DFT results

Ga<sub>3</sub>Al<sub>2</sub>N<sub>2</sub>As<sub>3</sub> (space group Cm), Be on the Al site (next to 2 N), 1 of 8 replaced by PET-OMAD-S+D3(BJ) (machine-learned potential) => substitution energy 1.01 eV
Cu<sub>3</sub>Sn intermetallic (space group P6<sub>3</sub>/mmc), Ni on the Sn site, 1 of 6 replaced by r2SCAN => lattice constant a 5.402 Å, lattice constant c 4.291 Å, mean distance from the doped site to its 12 nearest neighbours 2.589 Å, change in volume per atom -3.446 %
ZrPd2O6 (space group P-31m) by PBEsol => elastic Debye temperature 544.7 K
TaWMo<sub>5</sub> intermetallic (space group I4mm), neutral Ta on the Mo site (site 5 of 5), 35 atoms/cell by r2SCAN => largest shift of a host atom 0.025 Å
Rh<sub>2</sub>ZnSn<sub>4</sub> intermetallic (space group R-3m), Ag on the Zn site, 1 of 4 replaced by TM => density of states within about 0.4 eV of the Fermi level 0.420 states/eV per atom
platinum nickel silicide (PtNi<sub>3</sub>Si<sub>4</sub>) (space group P2<sub>1</sub>/m), (010) surface plane, film thickness 6.8 Å by r2SCAN => work function 4.80 eV
L12 PdCu3 (space group Pm-3m), Ge substituting for Pd, 1 in 8 by LDA (VWN) => density of states within about 0.4 eV of the Fermi level 0.323 states/eV per atom
indium gallium aluminum arsenide (InGa<sub>3</sub>Al<sub>2</sub>As<sub>6</sub>) (space group P1), neutral native As interstitial, 24 atoms/cell by r2SCAN => largest shift of a host atom 0.981 Å
Nb<sub>2</sub>CSSe, neutral S vacancy in a sheet, 35-atom supercell, referenced to the pure elements by HSE06 (remark: doubtful: it includes the strain energy of another functional's geometry) => formation energy 2.05 eV
ordered Hf<sub>0.25</sub>Zr<sub>0.75</sub>PdCuIn (space group P-43m) by PBEsol => density of states within about 0.4 eV of the Fermi level 0.420 states/eV per atom, energy of mixing from ZrPdCuIn and HfPdCuIn in the F-43m structure -0.496 meV/atom
D03 Fe3Ga (space group Fm-3m), In substituting for Fe (next to 4 Fe and 4 Ga), 1 in 24 by optPBE-vdW (remark: doubtful: it includes the strain energy of another functional's geometry) => substitution energy 1.52 eV
Fe<sub>3</sub>Pt<sub>4</sub>Ni<sub>2</sub> intermetallic (space group C2/m), (100) surface plane, film thickness 15.7 Å by r2SCAN+rVV10 => density of states within about 0.2 eV of the Fermi level 0.688 states/eV per atom, spin polarisation near the Fermi level -57.18 %
Pt<sub>5</sub>Pd<sub>3</sub> intermetallic (space group P4/mmm) by HSEsol => computed band gap 0.00 eV
beta-LiPb by OFR2 => density of states within about 0.4 eV of the Fermi level 0.357 states/eV per atom
Ba<sub>9</sub>In<sub>4</sub> intermetallic (space group P-1), neutral Ba vacancy (3-fold site), supercell of 26 atoms, under indium-rich conditions by PBEsol => formation energy 0.73 eV
Pd8ZnIn2 (space group C2/m) by PET-OMat-S (machine-learned potential) => lowest optical phonon at the zone centre (negative if imaginary) 67.32 cm⁻¹
titanium niobium nitride (Ti<sub>3</sub>NbN) (space group R-3m), vanadium on the Nb site, 1 of 7 replaced by r2SCAN => density of states within about 0.4 eV of the Fermi level 0.630 states/eV per atom
Mg<sub>3</sub>NbCo<sub>8</sub> intermetallic (space group P3m1), neutral Mg vacancy (next to 12 Co, 1 Mg and 3 Nb), 36-atom supercell, referenced to the pure elements by PET-OMat-S (machine-learned potential) => formation energy 2.34 eV
CaSc4Pd5 (space group P4/mmm) by PET-MAD-S 1.6 (machine-learned potential) => volume 18.7 Å³ per atom
FeCo<sub>6</sub>Ni<sub>2</sub> intermetallic (space group Immm), (110) surface plane, film thickness 9.3 Å by SevenNet-l3i5 (machine-learned potential) => surface energy 2.72 J/m²
InGa<sub>5</sub>P<sub>3</sub>Sb<sub>3</sub> (space group P1) by HSE06 => computed widest gap near the Fermi level 0.358 eV, computed gap between filled and empty levels 0.358 eV
indium tin molybdenum oxide (In<sub>2</sub>SnMoO<sub>8</sub>) (space group Cmmm), neutral In vacancy, 24-atom supercell, referenced to the pure elements by PBEsol => formation energy 8.65 eV
potassium manganese telluride (KMnTe<sub>2</sub>) (space group I-4m2) by LDA => magnetic moment 1.00 μB per atom
barium silver oxide (Ba<sub>2</sub>AgO<sub>4</sub>) (space group I4/mmm) by r2SCAN+rVV10 => density of states within about 0.2 eV of the Fermi level 0.124 states/eV per atom